Simulation summary

formula; case; functional; remark; transition-state energy (relative to the free gas and the empty glass) [eV]; activation barrier (from the molecule's lowest state beside the bond) [eV]
GeS2 (amorphous); reaction S-S + H2O → S-OH + H-S of one molecule with one S-S bond, representative site, S–S bond 2.06 Å, attacked S bound to 1 S and 1 Ge, leaving S bound to 1 S and 1 Ge at 102° to the bond; r²SCAN on r²SCAN+rVV10 geometries; "barely checked against measurements; a learned potential made the glass; probably about 0.2 eV too low, to judge by coupled cluster on molecules; the highest of 2 saddles"; 2.81; 2.97